{"compound": "Ge2 Ho1 Ni2", "space_group": "I4/mmm", "method": "r2SCAN+rVV10", "remark": "4f moments left out", "net magnetic moment μ [μ_B/atom]": 0.00}
{"compound": "alpha-MnAs", "space_group": "P63/mmc", "method": "r2SCAN", "net magnetic moment μ [μ_B/atom]": 1.83, "experimental value": "saturation moment per atom = 1.7 μB (NiAs type, extrapolated to 0 K, magnetization)"}
{"compound": "Mn1 Ra1 S2", "space_group": "Cmcm", "method": "r2SCAN+rVV10", "net magnetic moment μ [μ_B/atom]": 0.00}
{"compound": "C2 La1 Li1 N4", "space_group": "P2₁/m", "method": "r2SCAN+rVV10", "net magnetic moment μ [μ_B/atom]": 0.00}